wurtzite AlN (P63mc), Zn on Al's site next to Zn on Al's site, charge -1, spin 1/2, about Cs symmetry, nucleus: Zn with 4 N at 1.97 to 2.10 Å, part of the defect, 2.1 Å from the atom with the most spin | DD-PBE0 on HSE06 geometries | quadrupole coupling eQVzz/h of ⁶⁷Zn 33.0 MHz | net spin on the atom (in its Voronoi cell) 0.044 electrons
wurtzite ZnO (P63mc), Te on O's site, charge +1, spin 1/2, about C1 symmetry, nucleus: Zn with 3 O at 1.94 to 1.95 Å and 1 Te at 2.64 Å, 2.64 Å from the atom with the most spin | DFT-HSE06 | quadrupole coupling eQVzz/h of ⁶⁷Zn 37.0 MHz | field-gradient asymmetry η 0.15 | net spin on the atom (in its Voronoi cell) 0.063 electrons | net s spin on the atom (in its PAW sphere) -0.008 electrons | net p spin on the atom (in its PAW sphere) 0.006 electrons | net d spin on the atom (in its PAW sphere) 0.033 electrons
ZnGaInO₄ (No. 10), tungsten substitutional on indium adjacent to antisite zinc on the gallium sublattice (W(In)–Zn(Ga)), Ga and Zn ordered in rows, charge 0, spin 1, on the In site with 6 O at a mean 2.19 Å, about Cs symmetry, nucleus: Zn with 4 O at 1.93 to 2.05 Å, 3.56 Å from the atom with the most spin, mean of 2 alike | DD-PBE0 on HSE06 geometries (remark: sensitive to the k-mesh) | quadrupole coupling eQVzz/h of ⁶⁷Zn 11.6 MHz | net spin on the atom (in its Voronoi cell) 0.002 electrons
α-Al2O3 (R-3c), Zn on Al's site next to interstitial H, charge +2, spin 1, about C1 symmetry, nucleus: Zn with 3 O at 1.86 to 1.89 Å, part of the defect, 3.12 Å from the atom with the most spin | r2SCAN on HSE06 geometries | quadrupole coupling eQVzz/h of ⁶⁷Zn 45.9 MHz | net spin on the atom (in its Voronoi cell) 0.001 electrons